First-principles data

monoclinic HRbS in P21/m | r²SCAN+D3(BJ) | formation energy -0.97 eV/atom [measured: HRbS (R-3m): formation enthalpy = -62.4 kcal/mol, or -0.902 eV/atom (298 K)]
orthorhombic CSi2Sn in Fmm2 | LDA (remark: doubtful: it includes the strain energy of another functional's geometry) | formation energy 0.41 eV/atom
LaVO4 in I41/a | HSE06 | formation energy -3.12 eV/atom
Cr23C6-type B6Fe23 | LDA (remark: doubtful: it includes the strain energy of another functional's geometry) | formation energy -0.21 eV/atom
tetragonal GeLi2PbSe4 in I-42m | optB86b-vdW (remark: doubtful: it includes the strain energy of another functional's geometry) | formation energy -0.74 eV/atom
orthorhombic GaLa in Cmcm | r²SCAN | formation energy -0.64 eV/atom
tetragonal Ca2InMgO in P4/mmm | SevenNet-0 (machine-learned potential) (remark: doubtful: it relaxed to a cell whose proportions differ from the given one's by over 8%) | formation energy -1.31 eV/atom
cubic AuMg2Rh in Fm-3m | r²SCAN | formation energy -0.56 eV/atom
rhombohedral NiPd3S8 in R-3m | rev-vdW-DF2 | formation energy -0.31 eV/atom
monoclinic AgPt4 in C2/m | r²SCAN | formation energy 0.01 eV/atom
rhombohedral Al3Co2 in R-3m | MS-B86bl (remark: doubtful: it includes the strain energy of another functional's geometry) | formation energy -0.21 eV/atom
AgInSe2 in Pna21 | rev-vdW-DF2 (remark: doubtful: it includes the strain energy of another functional's geometry) | formation energy -0.35 eV/atom [measured: AgInSe2 (I-42d): formation enthalpy = -241.8 kJ/mol]
tetragonal Ru2V3 in P4/mmm | r²SCAN | formation energy -0.31 eV/atom
orthorhombic ordered Ba0.25Sr0.75O2 in Pmm2 | PBEsol | formation energy -1.96 eV/atom
monoclinic MoO5Zr in C2/c | r²SCAN+D3(BJ) | formation energy -2.70 eV/atom
Al6P2As3Sb in Pmm2 | PBEsol | formation energy -0.40 eV/atom
WO2 in Pbcn | vdW-DF-cx (remark: doubtful: it includes the strain energy of another functional's geometry) | formation energy -2.10 eV/atom [measured: WO2 (P21/c): formation enthalpy = -570 kJ/mol (298 K)]
rhombohedral Pd3Pu2Zn in R-3m | SevenNet-0 (machine-learned potential) (remark: doubtful: it relaxed to a cell whose proportions differ from the given one's by over 8%) | formation energy -0.27 eV/atom
orthorhombic Mn2O8WZr in Cmmm | r²SCAN (remark: not the ground state) | formation energy -2.52 eV/atom
hexagonal Mg3Rh2Y3Zn in P-62m | PBEsol | formation energy -0.48 eV/atom
monoclinic Ni3Pd in C2/m | HSE06 (remark: doubtful: it includes the strain energy of another functional's geometry) | formation energy -0.18 eV/atom
monoclinic ordered Cd0.25Hg0.25Mg0.5S0.25Se0.75 in Cm | PBEsol | formation energy -0.81 eV/atom
trigonal CuPt7Zn in P312 | PBEsol | formation energy -0.19 eV/atom
rhombohedral AsAu3Mg4 in R-3m | MS-B86bl (remark: doubtful: it includes the strain energy of another functional's geometry) | formation energy -0.56 eV/atom
rhombohedral HfP2Sc in R-3m | r²SCAN | formation energy -1.59 eV/atom
tetragonal Au2BrCs3 in P4/mmm | HSE06 | formation energy -0.82 eV/atom
φ-Al10Mn3 | PET-OMat-S (machine-learned potential) | formation energy -0.26 eV/atom
rhombohedral Ag2BaPd in R-3m | LDA | formation energy -0.23 eV/atom
orthorhombic Cu3La4Ru in Pmm2 | LDA (remark: doubtful: it includes the strain energy of another functional's geometry) | formation energy -0.10 eV/atom
orthorhombic Ni5PdPt2 in Cmmm | MACE-MPA-0 (machine-learned potential) | formation energy -0.04 eV/atom
Ti4BiN2S in P-6m2 | r²SCAN | formation energy -1.38 eV/atom
monoclinic ordered Ga0.4Al0.6P0.2Sb0.4As0.4 in C2 | MACE-MPA-0 (machine-learned potential) | formation energy -0.31 eV/atom